Calculations on one O atom filling a monovacancy 3.0 Å beneath the Ru(101̄0) surface (structural relaxation displaces oxygen from the site) with rev-vdW-DF2 (remark: this method missed its lab check on pure metals) yield a formation energy of substitutional O on the Ru site relative to H₂O(g) − H₂(g) and Ru(s) of 3.69 eV and a segregation energy relative to the equivalent site 4.6 Å below the surface (negative if this site is favored) of -0.02 eV.
Calculations on one Zn atom filling a monovacancy 4.5 Å beneath the Pd(111) surface with rev-vdW-DF2 (remark: this method missed its lab check on pure metals) yield a substitution energy E_sub (Zn on the Pd site, elemental solid reference states) of -1.47 eV.
Calculations on substitutional Ge at a top-layer Ni site of the Ni-terminated δ-Ni₂Si(100) surface (axes chosen so that b < a < c) with BEEF-vdW on rescaled rev-vdW-DF2 geometries (remark: the same calculation in rev-vdW-DF2 missed its lab check on pure metals; the clean slab may be magnetic) yield a substitution energy of Ge for Ni relative to solid Ge and ferromagnetic bulk Ni of -0.27 eV.
Calculations on substitutional Pt at a top-layer Si site of the Si-terminated tetragonal MoSi₂(112) surface with rev-vdW-DF2 (remark: this method missed its lab check on pure metals) yield a substitution energy E_sub (Pt on the Si site, elemental solid reference states) of 0.51 eV and a segregation energy relative to the equivalent site 4.4 Å below the surface (negative if this site is favored) of -1.61 eV.
With BEEF-vdW on rescaled rev-vdW-DF2 geometries, we obtain for one Sc atom filling a monovacancy 4.4 Å beneath the Mo(110) surface (remark: the same calculation in rev-vdW-DF2 missed its lab check on pure metals) a substitution energy E_sub (Sc on the Mo site, elemental solid reference states) of -0.20 eV.
With RPBE on rescaled rev-vdW-DF2 geometries, we obtain for Si-terminated ZrSi₂(021) with one Si atom in the surface plane replaced by F (axes c < a < b, F relaxes off the site) (remark: the same calculation in rev-vdW-DF2 missed its lab check on pure metals) an incorporation energy of F in place of Si (F supplied by gaseous HF minus ½ H₂, displaced atom going to crystalline Si) of -1.37 eV and a segregation energy relative to the equivalent site 5.6 Å below the surface (negative if this site is favored) of -2.86 eV.
Calculations on substitutional Nb on the Ta site in amorphous Ru₅₀Ta₅₀ (mean value over the sites sampled) with r2SCAN (remark: not checked against measurements; a learned potential made the glass; only 2 sites gave a value) yield a site-substitution energy against elemental bulk Nb and Ta of 0.05 eV.
Calculations on substitutional Pt on one Si site 4.6 Å below the Si-terminated NiSi₂(111) surface with BEEF-vdW on rescaled rev-vdW-DF2 geometries (remark: the same calculation in rev-vdW-DF2 missed its lab check on pure metals) yield a substitution energy E_sub (Pt on the Si site, elemental solid reference states) of -0.61 eV.
Calculations on F_Si in NiSi(010) (Ni/Si-terminated, site depth 5.0 Å) (axes chosen so that b < a < c) with r²SCAN+rVV10 on rescaled rev-vdW-DF2 geometries (remark: the same calculation in rev-vdW-DF2 missed its lab check on pure metals) yield an incorporation energy of F in place of Si (F supplied by gaseous HF minus ½ H₂, displaced atom going to crystalline Si) of 2.67 eV.
Calculations on F substituting for one Si atom at a depth of 0.7 Å in Si/Ti-terminated TiSi(210) (axes b < c < a, F relaxes off the site) with BEEF-vdW on rescaled rev-vdW-DF2 geometries (remark: the same calculation in rev-vdW-DF2 missed its lab check on pure metals) yield an incorporation energy of F in place of Si (F supplied by gaseous HF minus ½ H₂, displaced atom going to crystalline Si) of 0.44 eV and a segregation energy relative to the equivalent site 5.0 Å below the surface (negative if this site is favored) of -1.12 eV.
With RPBE on rescaled rev-vdW-DF2 geometries, we obtain for W_Ir in IrAl(110) (Al/Ir-terminated, site depth 4.4 Å) (remark: the same calculation in rev-vdW-DF2 missed its lab check on pure metals) a substitution energy E_sub (W on the Ir site, elemental solid reference states) of 2.96 eV.
With BEEF-vdW on rescaled rev-vdW-DF2 geometries, we obtain for a single Ru_Al defect in the first atomic layer of NiAl(110) (Al/Ni termination) (remark: the same calculation in rev-vdW-DF2 missed its lab check on pure metals) a substitution energy E_sub (Ru on the Al site, elemental solid reference states) of 2.14 eV and a segregation energy relative to the equivalent site 4.2 Å below the surface (negative if this site is favored) of 0.15 eV.
Calculations on Si in place of one Ti atom 1.8 Å below the Si-terminated C54-TiSi2(111) surface (indexed with a < b < c, Si off-site after relaxation) with rev-vdW-DF2 (remark: this method missed its lab check on pure metals; the clean surface is partly reconstructed) yield a substitution energy E_sub (Si on the Ti site, elemental solid reference states) of 3.54 eV and a segregation energy relative to the equivalent site 4.7 Å below the surface (negative if this site is favored) of -0.51 eV.
With r²SCAN+rVV10 on rescaled rev-vdW-DF2 geometries, we obtain for Sb_Si in CoSi(100) (Co/Si-terminated, site depth 4.4 Å) (remark: the same calculation in rev-vdW-DF2 missed its lab check on pure metals; the slab may have a lower magnetic state; the clean slab may be magnetic) an energy change on replacing one silicon atom with antimony drawn from gaseous SbH₃ less 3/2 H₂, the removed atom going to solid silicon of 1.54 eV.
Calculations on Ta in place of one W atom 4.4 Å below the W(110) surface with BEEF-vdW on rescaled rev-vdW-DF2 geometries (remark: the same calculation in rev-vdW-DF2 missed its lab check on pure metals) yield a substitution energy E_sub (Ta on the W site, elemental solid reference states) of -0.49 eV.
With RPBE on rescaled rev-vdW-DF2 geometries, we obtain for P substituting for one Al atom at a depth of 4.9 Å in Al/Sc-terminated Al₃Sc(111) (remark: the same calculation in rev-vdW-DF2 missed its lab check on pure metals) an energy change on replacing one aluminum atom with phosphorus drawn from gaseous PH₃ less 3/2 H₂, the removed atom going to solid aluminum of 0.19 eV.